{"compound": "Si32P4O74 model of phosphosilicate glass with one phosphorus atom per eight silicon atoms", "system": "reaction P=O + HCl → P(Cl)-OH of one molecule with one P=O bond, lowest of all such bonds tested", "method": "rev-vdW-DF2 on r2SCAN+rVV10 geometries", "remark": "barely checked against measurements; the glass is a bond-switching model; probably about 0.2 eV too low, to judge by coupled cluster on molecules", "ETS (vs. free gas + empty glass) [eV]": 0.69}
{"compound": "sublimation Mn2(C9H20N3)2(hmds)2(s) → Mn2(C9H20N3)2(hmds)2(g) (C9H20N3 has SMILES CCN(CC)C(=[N-])N(CC)CC)", "system": "crystalline molecular solid, P-1 symmetry, primitive-cell Z = 2", "method": "r2SCAN-D4//rev-vdW-DF2", "remark": "the same calculation in rev-vdW-DF2 missed its lab check on differences between like compounds; the crystal's bond lengths may be wrong, to judge by measurements", "static energy of sublimation ΔE_sub, phonons and molecular vibrations excluded [kJ mol⁻¹]": 165.2, "Δ_subH at 298 K (approximated by static Δ_subE − 2RT) [kJ mol⁻¹]": 160.3, "D4 dispersion correction to the static sublimation energy [kJ mol⁻¹]": 125.1}
{"compound": "zircon-type hafnium(IV) silicate", "system": "fluorine incorporated on the oxygen sublattice complexed with phosphorus incorporated on the silicon sublattice, C1 geometry, q = -4", "method": "PBEsol at r2SCAN's lattice", "P-O bond distance at the defect site [Å]": 1.675, "average F–Hf bond length over 2 bonds to the defect F [Å]": 2.134}
{"compound": "a free-standing (011) film of 12 cation layers cut from antipolar orthorhombic (Pbca) Hf0.5Zr0.5O2", "system": "indexed on a 10.0 × 5.2 × 5.1 Å cell, Hf and Zr in alternate planes, bare", "method": "PBEsol on r2SCAN+rVV10 geometries", "remark": "not checked against measurements", "γ_surf (mean of both faces) [J/m^2]": 1.71, "relative energy ΔE referenced to monoclinic P21/c bulk [meV per cation]": 365.3, "E_rel of the parent crystal (reference: bulk monoclinic P21/c) [meV per cation]": 40.9, "absolute vacuum-level difference between the two surfaces [eV]": 0.11}
{"compound": "4H-carborundum", "system": "vanadium incorporated on the silicon sublattice, 4H polytype, charge 0, spin 1/2, on the quasi-cubic site of Si, about Cs symmetry, nucleus: Si with 4 C at 1.88 to 1.90 Å, 3.13 Å from the atom with the most spin", "method": "DD-PBE0 on HSE06 geometries", "Voronoi spin population of the atom [electrons]": 0.000}
{"compound": "titanium monosilicide", "space_group": "Pnma, no. 62", "system": "gold incorporated on the titanium sublattice", "method": "RPBE on r2SCAN geometries", "remark": "not checked against measurements", "Au impurity formation energy, referenced to bulk Au and bulk Ti [eV]": 3.13}
{"compound": "bare Ru(0001) surface", "system": "band of the antisymmetric C-H stretch of CH3 bonded to N (the highest in wavenumber of 3 such; 2 modes per cell) at the reacting site after the step Ta(NMe2)5 → Ta(NMe2)4* + NMe2*, cell area 1.0 nm²", "method": "rev-vdW-DF2", "remark": "such values missed their lab check in r2SCAN+rVV10; the product may have lower forms", "intensity-weighted average harmonic wavenumber [cm^-1]": 3023}
{"compound": "α-cristobalite SiO2(101) at a hydroxyl coverage of 4.9 nm⁻² (one OH per silanol Si)", "system": "reaction In-O-H* + Sn(NMe2)4 → In-O-Sn(NMe2)3* + HNMe2 (next cycle's ligand exchange; following O-H* + InMe3 → O-InMe2* + CH4 and then O-InMe2* + H2O → O-InMe(OH)* + CH4 and then O-InMe(OH)* + H2O → O-In(OH)2* + CH4; the grafted In is bonded to one O and one OH of the surface), 1.63 nm² supercell", "method": "RPBE//r2SCAN+rVV10", "remark": "not checked against measurements; the starting surface has a lower form", "reactant adsorption energy (negative if bound) [eV]": -0.38, "final-state energy with the by-product desorbed, referenced to the isolated reactants [eV]": -0.90, "reaction energy from separated reactants to separated products at the most favorable site found [eV]": -0.85, "ΔE (separated reactants → adsorbed products, before desorption) [eV]": -0.41, "energy cost of releasing the product molecule from the surface into the gas phase [eV]": -0.49}
{"compound": "a-Ga-Zn-O (cation ratio Ga:Zn = 1:5)", "system": "Zn atom (bonded to 4 O; 2.31 Å from the defect) at an O vacancy holding two H (charge +2; as one H on metal and a hydroxyl; the missing O was bonded to 4 Zn; nearest metals Zn at 1.9 Å, Zn at 2.0 Å, Zn at 2.4 Å, Zn at 2.7 Å and Zn at 3.5 Å)", "method": "HSE06 on r2SCAN geometries", "remark": "such values missed their lab check; a learned potential made the glass", "⁶⁷Zn C_Q [MHz]": 15.4}
{"compound": "interstitial hydrogen near the Al2O3/Ge(001) heterointerface", "system": "0.7 Å into the amorphous Al2O3 from interface 1, the upper (001) face of Ge against Al2O3, bonded to 1 O at charge +1, bonded to 1 O at charge -1", "method": "r²SCAN", "remark": "one site in one model; includes a wider rearrangement of the stack; the H stays a proton, with its electrons on the stack's own atoms; its depth differs with its charge; the same calculation in HSE06 missed its lab check", "spacing of the (q/q−1) and (q+1/q) charge transition levels, U_eff = ε(q/q−1) − ε(q+1/q), at q = 0 [eV]": -2.84}
{"compound": "zinc blende indium monophosphide", "space_group": "F-43m, no. 216", "system": "rhodium incorporated on the indium sublattice, total spin moment of 0 μB in the +2 charge state and 1 μB in the +1 charge state", "method": "HSE06", "remark": "such values missed their lab check", "structural relaxation energy of the q = +2 state from the atomic positions of the q = +1 state [eV]": 0.18, "SHR in charge state +2, from the geometry of charge state +1": 12, "effective vibrational energy ħΩ of the charge +2 state along the +2/+1 configuration coordinate [meV]": 14, "structural relaxation energy of the q = +1 state from the atomic positions of the q = +2 state [eV]": 0.20, "SHR in charge state +1, from the geometry of charge state +2": 12, "effective vibrational energy ħΩ of the charge +1 state along the +2/+1 configuration coordinate [meV]": 15}
{"compound": "cubic SrTiO3 (Pm-3m) doped with La on 12.5% of the Sr sites (2.1×10²¹ cm⁻³)", "system": "non-SOC calculation, ordered array of neutral impurities, host at its undoped r2SCAN lattice constants", "method": "r²SCAN", "remark": "not checked against measurements; forms that distort the whole host were lower", "mean energy of the La f level in the conduction band (above the valence band edge) [eV]": 4.96, "bottom of the La f level in the conduction band (above the valence band edge) [eV]": 4.59, "top of the La f level in the conduction band (above the valence band edge) [eV]": 5.09, "filling of the La f level in the conduction band [%]": 0.0, "share on La of the La f level in the conduction band [%]": 78}
{"compound": "diamond cubic Si", "space_group": "Fd-3m", "system": "Ga on Si's site next to Te on Si's site, in its lowest form at each charge", "method": "r²SCAN", "(+1/0) thermodynamic transition level above the valence band edge [eV]": 0.74, "pressure coefficient of ε(+1/0) − EV [meV/GPa]": -11, "pressure coefficient of EC − ε(+1/0) [meV/GPa]": -7}
{"compound": "Co(CO)4* → Co(CO)3* + CO* on the (100) face of CoSi, Co/Si-terminated, with 5.1 CH3 nm⁻² preadsorbed", "system": "surface cell area 1.17 nm²", "method": "RPBE//rev-vdW-DF2", "remark": "a pose with a barely broken bond is lower; an adsorbed state may be short-lived; it may split as it lands; the barrier may be too low, as DFT didn't follow the whole path; no saddle was found on the path", "peak energy of the proposed reaction pathway with respect to the adsorbed reactant [eV]": 0.18}
{"compound": "θ-TaN(0001), with a full layer of NH in the places of the next N", "system": "reaction N-H* + Hf(NMe2)4 → N-Hf(NMe2)3* + HNMe2 (first ligand exchange), 0.89 nm² cell", "method": "transition-state theory on rev-vdW-DF2//r2SCAN+rVV10", "remark": "r2SCAN+rVV10 missed its lab check on barriers; a higher saddle may lie on the way; crowded by its periodic images; its electronic state is in doubt", "log k (base 10, s⁻¹) referenced to the adsorbed state, T = 100 °C": 4.1, "log k (base 10, s⁻¹) referenced to the adsorbed state, T = 200 °C": 6.0, "log k (base 10, s⁻¹) referenced to the adsorbed state, T = 300 °C": 7.2, "log k (base 10, s⁻¹) referenced to the adsorbed state, T = 400 °C": 8.1}
{"compound": "wurtzite BeO", "space_group": "P63mc", "system": "interstitial H, net spin 1 μB at charge 0 and 0 μB at charge -1", "method": "r2SCAN + one-dimensional multiphonon theory with HSE06 coupling", "remark": "one charge is never the lowest (negative U); such values missed their lab check badly, and real capture can be far faster", "electron-capture cross section of the 0 charge state at room temperature, direct multiphonon process [cm²]": 1.3e-17}
{"compound": "pre-reaction complex of the gas-phase protonolysis AlH(CH3)2 + CH3CH(CH3)OH → AlH(CH3CH(CH3)O)(CH3) + CH4", "system": "singlet spin state", "method": "PBE0-D3(BJ)//ωB97X-D3(BJ)", "remark": "not checked against measurements", "ΔH_298 with respect to the isolated reactants [kJ mol⁻¹]": -87.4}
{"compound": "reduced-density amorphous InGaZnO4 (ρ = 5.53 g cm⁻³)", "system": "O atom (bonded to 1 In, 1 Ga and 2 Zn; 3.44 Å from the defect) at an O vacancy holding one H (charge -1; as H on metal; the missing O was bonded to 1 Ga and 2 Zn; nearest metals Zn at 1.2 Å, Zn at 1.8 Å, Ga at 1.9 Å, Zn at 3.3 Å and Ga at 3.8 Å)", "method": "HSE06 on r2SCAN geometries", "remark": "such values missed their lab check; a learned potential made the glass; it may ionize in a larger cell; metals trap two of the electrons, and in HSE06 such forms are almost never as stable as charge +1", "¹⁷O quadrupolar coupling constant C_Q [MHz]": 2.21}
{"compound": "GaF3 (amorphous)", "system": "ligand transfer F* + SiHCl(CH3)2 → Cl* + SiHF(CH3)2, which hands Cl to a top Ga atom (originally bonded to 5 F), 1.39 nm² surface cell", "method": "RPBE//r2SCAN+rVV10", "remark": "r2SCAN+rVV10 missed its lab check on barriers; one site of one small amorphous model", "ΔE‡ relative to the adsorbed state [eV]": 0.42, "ETS relative to the separated reactants [eV]": 0.50, "barrier for the reverse step, starting from the adsorbed products [eV]": 0.73}
{"compound": "bilayer of GaSe-type GaInS2 (S-In-Ga-S from the bottom) on HfSe2 in AbC AccA stacking", "system": "atomic planes listed from the bottom, A/B/C for anions, layers strained to share one in-plane unit cell", "method": "HSE06 on r2SCAN+rVV10 geometries", "remark": "not checked against measurements", "calculated Eg [eV]": 1.20}
{"compound": "bulk BP (F-43m) in which Ge substitutes for 6.25% of the B (N_Ge = 2.7×10²¹ cm⁻³)", "system": "non-SOC calculation, ordered array of neutral impurities, host at its undoped r2SCAN lattice constants", "method": "HSE06 on r2SCAN geometries", "remark": "not checked against measurements", "scattering potential of the dopant for conduction electrons (product of cell volume and r.m.s. matrix element, wave vector change 1.39 Å⁻¹, 0.10 eV from the band edge) [eV Å³]": 87}
{"compound": "a-In-Ga-O (cation ratio In:Ga = 1:2)", "system": "O atom (bonded to 2 In and 2 Ga at 1.92 to 2.29 Å), quenched, defect-free, sample ID 7", "method": "r²SCAN", "remark": "such values missed their lab check; a learned potential made the glass", "¹⁷O quadrupolar coupling constant C_Q [MHz]": 1.43, "η (EFG)": 0.35}
{"compound": "ScAl", "space_group": "Pm-3m, no. 221", "system": "suspended 1.32 nm diameter [100]-oriented nanowire, Al12Sc12 per period, 24 atoms in total", "method": "r²SCAN", "remark": "magnetic here, unlike the bulk, perhaps spuriously", "average relaxation-induced bond strain with respect to the ideal as-cut geometry [%]": 0.0, "maximum wire width measured from nucleus to nucleus [Å]": 12.7}
{"compound": "diffusion of the pair of substitutional As and a vacancy on Si sites along the (011) twin boundary in C54 TiSi2", "system": "axes labelled shortest to longest as a, b, c", "method": "PBEsol", "remark": "not checked against measurements", "segregation energy relative to the same defect in bulk TiSi2 (negative = favourable) [eV]": -0.61}